Calculated properties

| formula | symmetry | system | method | remark | result |
|---|---|---|---|---|---|
| the intermediate in the aqueous cleavage of the In-N bond of In(OH)2(H2O)-NH2 (a cluster model of InN) by HCl | - | 3 further explicit waters, etchant at 1 mol/L, its parts already together, a path on which the metal first binds the new group; at this point: with the bond whole and a new group other than water on the metal | B3LYP-D4/C-PCM | - | r(In–N_leaving) 2.290 Å; In–Cl bond distance (new bond) 2.438 Å; angle between the newly bound group and the leaving group at the reaction center 94 ° |
| CaP2Rh2 | I4/mmm | relaxed using the r2SCAN functional | r²SCAN + Boltzmann transport with a constant mean free path | this method missed its lab check; the bands' parts of the mean Hall coefficient nearly cancel, so unequal scattering could change even its sign; so anisotropic that a polycrystal's value can lie far from the mean | apparent carrier concentration from the magnitude of the mean Hall coefficient at 295 K 4.36 ×10²² cm⁻³; Hall mobility per nanometre of carrier mean free path (T = 295 K) 0.703 cm2/V·s |